Calculated properties

[DD-PBE0 on HSE06 geometries] monoclinic HfO2 in P21/c, interstitial Rh, charge +2, spin 1/2, about Ci symmetry, nucleus: O with 4 Hf at 2.18 to 2.28 Å, 2.61 Å from the atom with the most spin, mean of 2 alike: a_iso(¹⁷O) = -40.4 MHz, ¹⁷O anisotropic hfi parameter (A∥ − a)/2 = -11.9 MHz, integrated spin magnetization in the atom's Voronoi volume = 0.076 electrons
[DD-PBE0 on HSE06 geometries] monoclinic Ga₂O₃, Si incorporated on the Ga sublattice neighboring Fe incorporated on the Ga sublattice, charge +1, spin 5/2, on the Ga site with 4 O at a mean 1.84 Å and the Ga site with 6 O at a mean 2.00 Å, about Cs symmetry, nucleus: O with 2 Ga at 1.84 Å and 1 Fe at 1.96 Å, 1.96 Å from the atom with the most spin: a_iso(¹⁷O) = -16.3 MHz, ¹⁷O anisotropic hfi parameter (A∥ − a)/2 = -2.04 MHz, ¹⁷O CQ = 5.85 MHz, integrated spin magnetization in the atom's Voronoi volume = 0.114 electrons